First-principles data

With r2SCAN meta-GGA, we obtain for rhombohedral ordered Ga0.25Al0.75As0.25Sb0.75 (space group R3m, no. 160) (-1.5% [1-100] uniaxial strain) a lowest Γ-point phonon frequency excluding acoustic modes (imaginary reported as negative) of 42.80 1/cm.
Calculations on tetragonal ordered Hg0.2Cd0.8Se (space group I-4, no. 82) with PET-OMAD-S (machine-learned potential) yield a VRH shear modulus G of 14.71 GPa, a modulus of elasticity (Hill average) of 40.28 GPa, a C11 of 67.01 GPa, a C12 of 40.85 GPa, a C13 of 45.64 GPa and a C33 of 61.95 GPa.
With r2SCAN meta-GGA, we obtain for monoclinic Y2SiC2N6 (space group C2/m, no. 12) a max. Γ phonon freq. (computed cell) of 2040 1/cm.
Calculations on monoclinic Rb2ZrF4Cl2 (space group C2/m, no. 12) with DD-RSH-CAM yield a calculated E_g of 9.53 eV.
Calculations on tetragonal Rb2Ca2SbBi (space group P4mm, no. 99) (ε = +3% along [100], all other strain components zero) with HSE06 hybrid DFT yield a calculated smallest direct gap of 1.695 eV.
With MACE-MPA-0 (machine-learned potential), we obtain for TiMn2Ga (space group Fm-3m) (+2.4% biaxial strain in the (001) plane) an average volume per atom of 13.9 Å³ per atom.
With DFT (PBEsol), we obtain for hexagonal tricobalt nitride (-0.75% (11-20) biaxial strain) a density of electronic states g(E) within roughly 0.2 eV on either side of the Fermi level of 1.201 states/eV per atom, a spin polarization near E_F of -41.51 %, a largest on-site spin moment of 0.829 μ_B, an E_strained − E_unstrained of 1.246 meV/atom and a mean biaxial stress (tension positive) of -2.972 GPa.
Calculations on rhombohedral La2MnSn (space group R3m, no. 160) with PET-OMat-S (machine-learned potential) (remark: not the ground state) yield a lowest Γ-point phonon frequency excluding acoustic modes (imaginary reported as negative) of 89.58 1/cm.